amorphous InGaZnO_x (In/Ga/Zn molar ratio 3/1/2), In atom (bonded to 6 O; 3.85 Å from the defect) at an O vacancy holding one H (charge -1; as H on metal; the missing O was bonded to 1 In and 2 Zn; nearest metals Zn at 1.8 Å, Zn at 2.0 Å, In at 2.1 Å, In at 3.3 Å and Ga at 3.4 Å) by DFT-r2SCAN (remark: not checked against measurements; a learned potential made the glass; it may ionize in a larger cell; metals trap two of the electrons, and in HSE06 such forms are almost never as stable as charge +1; without the cell's charged background, about 0.2 eV higher per unit of positive charge; with the core hole its sign may differ) => In 1s XPS binding energy shift (initial-state approximation) referenced to the mean of all In sites in the defect-free film -0.22 eV, initial-state In 1s core-level binding energy shift relative to the same atom in the defect-free structure 0.02 eV
Si(CH₃)(OH)₂-NHSiH₃ + HF₂⁻ + NH₄⁺ reaction (aqueous, Si-N cleavage, SiCN cluster model), 1 M pre-complexed etchant, +3 explicit H2O, associative route by PBE0-D3(BJ)/SMD//B3LYP-D4 (remark: this method missed its lab check; in ωB97M-V/SMD it lies below a neighboring minimum, so is no barrier from that side) => G(TS3, Si-N breaking) − ΣG(isolated reactants) at 25 °C 17.1 kJ/mol
wurtzite aluminium nitride in P6₃mc, complex formed by a S dopant on a N site and a Zr dopant on an Al site (S_N–Zr_Al), charge +1, spin 1/2, about Cs symmetry, nucleus: N with 3 Al at 1.85 to 1.87 Å and 1 Zr at 2.13 Å, 2.13 Å from the atom with the most spin by PBEsol on HSE06 geometries => a_iso(¹⁴N) -1.06 MHz, dipolar hyperfine coupling T of ¹⁴N (A∥ = A_iso + 2T) 2.21 MHz, ¹⁴N NQCC -0.58 MHz, N↑ − N↓ in the atom's Voronoi cell 0.056 electrons
RhCp/Rh(100), supercell area of 1.16 nm² by r2SCAN+rVV10//rev-vdW-DF2 (remark: not checked against measurements) => ΔE_f per adsorbate at 0.9 nm^-2 vs. Rh(s), CH₄(g), H₂(g), mean 4.85 eV, ΔE_f per adsorbate at 1.7 nm^-2 vs. Rh(s), CH₄(g), H₂(g), mean 4.95 eV, ΔE_f per adsorbate at 2.6 nm^-2 vs. Rh(s), CH₄(g), H₂(g), mean 5.02 eV, ΔE_f per adsorbate at 3.4 nm^-2 vs. Rh(s), CH₄(g), H₂(g), mean 5.02 eV
bare Ir(111), band of the Ir-H stretch of IrH bonded to 9 Ir (one mode per cell) at the reacting site after the step Pt(MeCp)Me3 → C9H15Pt* + H* (Pt(MeCp)Me3 dissociates at a C-H bond of the ring's methyl), 1.0 nm² cell by rev-vdW-DF2 (remark: not checked against measurements; the product may have lower forms) => infrared intensity I_⊥ (per cell, field perpendicular to the surface plane) 0.5 km/mol
alpha-quartz SiO2 in P3221, Ge on Si's site next to Sn on Si's site, charge -1, spin 1/2, about C1 symmetry, nucleus: Ge with 4 O at 1.71 to 1.75 Å, part of the defect, 3.0 Å from the atom with the most spin by DD-PBE0 on HSE06 geometries (remark: a lower, rearranged state exists) => C_Q(⁷³Ge) 41.5 MHz, N↑ − N↓ in the atom's Voronoi cell 0.013 electrons
bixbyite In2O3 in Ia-3, Ga on In's site next to N on O's site, charge +3, spin 1, on the In site with 6 O at a mean 2.19 Å, about C1 symmetry by PBEsol on HSE06 geometries (remark: such values missed their lab check; the ground state is unsure; not corrected for spin contamination) => electron spin dipole-dipole part of the fine-structure parameter D 26505 MHz, unsigned ZFS E value (electron spin dipolar term only) 169 MHz
amorphous oxide of Ga and Zn in the atomic ratio 2:1, O atom (bonded to 2 Ga and 1 Zn at 1.82 to 2.04 Å), no defects, quench #6 by DFT-r2SCAN (remark: such values missed their lab check; a learned potential made the glass) => ¹⁷O NMR quadrupolar coupling parameter C_Q 5.10 MHz, asymmetry parameter η of the electric field gradient tensor 0.44
IGZO in P2/m, monoclinic, substitutional Tc impurity at the Ga site, Ga and Zn ordered in rows, charge 0, spin 2, about Cs symmetry, nucleus: Zn with 4 O at 1.97 to 2.03 Å, 3.14 Å from the atom with the most spin, mean of 2 alike by DD-PBE0 on HSE06 geometries => C_Q(⁶⁷Zn) 9.79 MHz, N↑ − N↓ in the atom's Voronoi cell 0.004 electrons
amorphous oxide of Ga and Zn in the atomic ratio 5:1, Ga atom (bonded to 4 O; 2.48 Å from the defect) at interstitial H (charge +1; as a hydroxyl; nearest metals Ga at 2.3 Å, Ga at 2.5 Å, Zn at 2.6 Å, Ga at 2.6 Å and Zn at 3.1 Å) by HSE06 on r2SCAN geometries (remark: such values missed their lab check; a learned potential made the glass) => ⁷¹Ga quadrupole coupling constant (C_Q) -11.6 MHz
perovskite BaTiO₃:(La,K) with 1 La and 1 K on the Ba sublattice, 8 formula units, lowest-energy config. found, stress = 0, SG Cm by r2SCAN+rVV10 (remark: not checked against measurements) => O contribution to the valence band maximum 0.99, Ti contribution to the conduction band minimum 0.90, O contribution to the conduction band minimum 0.08
alpha-germanium, complex formed by a substitutional Ga impurity and a substitutional S impurity (Ga_Ge–S_Ge), total magnetization (μB): 0 for q = +1, 1 for q = 0 by HISS (remark: from an extrapolated curve; such barriers missed their lab check, and real ones can be far lower) => classical electron capture barrier at charge +1 from the configuration coordinate diagram 0.30 eV
amorphous Ga-Zn oxide (Ga:Zn = 1:1), Ga atom (bonded to 6 O; 2.95 Å from the defect) at interstitial H (charge -1; as H on metal; nearest metals Ga at 1.6 Å, Zn at 2.1 Å, Ga at 2.9 Å, Zn at 3.0 Å and Zn at 3.3 Å) by DFT-r2SCAN (remark: not checked against measurements; a learned potential made the glass; usually not the lowest form at this charge; without the cell's charged background, about 0.2 eV higher per unit of positive charge; with the core hole its sign may differ) => Ga 1s XPS binding energy shift (initial-state approximation) referenced to the mean of all Ga sites in the defect-free film -0.08 eV, initial-state Ga 1s core-level binding energy shift relative to the same atom in the defect-free structure -0.13 eV
a-HfO₂ with 6.7 OH/nm², etch step *Hf + *OH + HF(g) + HF(g) → *Hf-F + HF(g) + H2O(g) (HF turning OH into H2O, with a second HF as the proton's relay), 1.19 nm² supercell by RPBE//r2SCAN+rVV10 (remark: not checked against measurements; one patch of a glass that a learned potential made) => joint adsorption energy of both molecules prior to reaction, with negative values for bound states -0.85 eV, E_rxn, isolated reactants to isolated products -0.02 eV, minimum ΔE_rxn over the sites sampled (separated reactants → separated products) -0.79 eV, reaction energy before product desorption, relative to the separated reactants -0.85 eV
polar orthorhombic (Pca21) ZrO2 with Ca on 6.25% of the cation sites and compensating vacancies on 3.12% of the O sites, (111) film at 0% biaxial strain, one quasi-random Zr30Ca2O62 cell by r2SCAN+rVV10 (remark: the polar phase is strongly distorted) => average effective coordination number of Ca 6.9, average bond length l_av of Ca 2.376 Å, average effective coordination number of Zr 6.6, average bond length l_av of Zr 2.145 Å, average effective coordination number of O 3.4, average bond length l_av of O 2.152 Å
(112̄1)[11̄00] symmetric tilt grain boundary in hcp Ti, tensile test perpendicular to the GB plane at 0 K with fixed in-plane lattice parameters, 36-site bicrystal 5.1 Å wide at its narrowest, GBs 13 Å apart, E_cut = 520 eV by DFT-PBEsol (remark: not checked against measurements; a lower structure of the boundary may exist; the cell's two boundaries interact) => last normal stress before it first gives way 18.4 GPa